Simulation summary

InTiPd2 (space group #225); BEEF-vdW; Ti spin magnetic moment ms 0.00 μ_B
half-Heusler titanium cobalt antimonide; DFT (LDA); Ti spin magnetic moment ms 0.00 μ_B; Co spin magnetic moment ms 0.00 μ_B
corundum-type titanium(III) oxide; LAK; Ti spin magnetic moment ms 0.30 μ_B
A15 IrTi3 (space group #223); DFT (LDA); Ti spin magnetic moment ms 0.00 μ_B
C14 Cr2Ti (space group #194); r2SCANh; Ti spin magnetic moment ms 0.20 μ_B; Cr spin magnetic moment ms 1.38 μ_B
α-PtTi; BEEF-vdW; Ti spin magnetic moment ms 0.00 μ_B
B2 CoTi (space group #221); r2SCAN+D3; Ti spin magnetic moment ms 0.24 μ_B; Co spin magnetic moment ms 1.37 μ_B
titanium(III) oxychloride (space group #59); MS2; Ti spin magnetic moment ms 0.66 μ_B
Ti5Ge3 (space group #193); PBE0; Ti spin magnetic moment ms 0.00 μ_B
Ti2Na2As2O (space group #139); LAK; Ti spin magnetic moment ms 0.53 μ_B
gamma-TiAl (space group P4/mmm); SCAN; Ti spin magnetic moment ms 0.72 μ_B
Au2Ti (space group #139); optB88-vdW; Ti spin magnetic moment ms 0.48 μ_B